According to r²SCAN, the (11-20) surface of In3Ga2As5 (Cm) (8.4 Å film) has an ionization potential (IP) of 5.2 eV. According to r2SCAN+D3(BJ), tetragonal CuSnO2 (P4mm, tetragonal) has a computed energy gap of 0.0 eV. At the r2SCAN+D3(BJ) level, Ta_W (site 3 of 4) in monoclinic W4S3Te5 (Pm, monoclinic) (25% Ta doping) shows a density of states within about 0.4 eV of the Fermi energy of 0.314 states/eV per atom. At the PBE+D3(BJ) level, a 2D form of beta-GaSe (thickness of 4 layers) shows an electron affinity of 4.1 eV. Measurements on GaSe (phase not stated) find an electron affinity of 3.35 eV.